Computed values

- Al₂CaAs₂ in R3̄m, carriers: electrons, per-atom: 0.1: DFT-r2SCAN superconducting temperature with 0.1 electrons per atom in r2SCAN 0.3 K, superconducting temperature by anisotropic theory with 0.1 electrons per atom in r2SCAN 0.3 K, electron-phonon coupling λ with 0.1 electrons per atom in r2SCAN 0.35, logarithmic mean energy of the phonons that couple with 0.1 electrons per atom in r2SCAN 16.1 meV
- SmRhS3 in Pnma, carriers: electrons, per-atom: 0.1: DFT-r2SCAN superconducting temperature with 0.1 electrons per atom in r2SCAN 6.2 K, superconducting temperature by anisotropic theory with 0.1 electrons per atom in r2SCAN 6.7 K, electron-phonon coupling λ with 0.1 electrons per atom in r2SCAN 0.67, logarithmic mean energy of the phonons that couple with 0.1 electrons per atom in r2SCAN 18.2 meV
- 2H-SiC in P63mc, carriers: electrons, per-atom: 0.1: DFT-r2SCAN superconducting temperature with 0.1 electrons per atom in r2SCAN 8.8 K, superconducting temperature by anisotropic theory with 0.1 electrons per atom in r2SCAN 9.4 K, electron-phonon coupling λ with 0.1 electrons per atom in r2SCAN 0.56, logarithmic mean energy of the phonons that couple with 0.1 electrons per atom in r2SCAN 44.9 meV; vs experiment: SiC (phase not stated): superconducting temperature = 1.5 K (Al-doped)
- Ca2AuBi in P21/m, carriers: electrons, per-atom: 0.1: DFT-r2SCAN superconducting temperature with 0.1 electrons per atom in r2SCAN 0.3 K, superconducting temperature by anisotropic theory with 0.1 electrons per atom in r2SCAN 0.3 K, electron-phonon coupling λ with 0.1 electrons per atom in r2SCAN 0.38, logarithmic mean energy of the phonons that couple with 0.1 electrons per atom in r2SCAN 8.0 meV
- CdSrO₂ in R3̄m, carriers: electrons, per-atom: 0.1: DFT-r2SCAN superconducting temperature with 0.1 electrons per atom in r2SCAN 16.9 K, superconducting temperature by anisotropic theory with 0.1 electrons per atom in r2SCAN 16.7 K, electron-phonon coupling λ with 0.1 electrons per atom in r2SCAN 1.18, logarithmic mean energy of the phonons that couple with 0.1 electrons per atom in r2SCAN 16.0 meV
- SnBaN₂ in R3̄m, carriers: electrons, per-atom: 0.1: DFT-r2SCAN superconducting temperature with 0.1 electrons per atom in r2SCAN 1.4 K, superconducting temperature by anisotropic theory with 0.1 electrons per atom in r2SCAN 1.7 K, electron-phonon coupling λ with 0.1 electrons per atom in r2SCAN 0.48, logarithmic mean energy of the phonons that couple with 0.1 electrons per atom in r2SCAN 15.0 meV
- Mg₂Bi₂Te₅ in P3̄m1, carriers: electrons, per-atom: 0.1: DFT-r2SCAN superconducting temperature with 0.1 electrons per atom in r2SCAN 8.7 K, superconducting temperature by anisotropic theory with 0.1 electrons per atom in r2SCAN 8.8 K, electron-phonon coupling λ with 0.1 electrons per atom in r2SCAN 1.85, logarithmic mean energy of the phonons that couple with 0.1 electrons per atom in r2SCAN 4.6 meV
- PdNa₂H₄ in I4/mmm, carriers: electrons, per-atom: 0.1: DFT-r2SCAN superconducting temperature with 0.1 electrons per atom in r2SCAN 42.3 K, superconducting temperature by anisotropic theory with 0.1 electrons per atom in r2SCAN 43.6 K, electron-phonon coupling λ with 0.1 electrons per atom in r2SCAN 1.13, logarithmic mean energy of the phonons that couple with 0.1 electrons per atom in r2SCAN 41.8 meV
- Ge₅Si in Pbam, carriers: electrons, per-atom: 0.1: DFT-r2SCAN superconducting temperature with 0.1 electrons per atom in r2SCAN 3.7 K, superconducting temperature by anisotropic theory with 0.1 electrons per atom in r2SCAN 3.7 K, logarithmic mean energy of the phonons that couple with 0.1 electrons per atom in r2SCAN 10.7 meV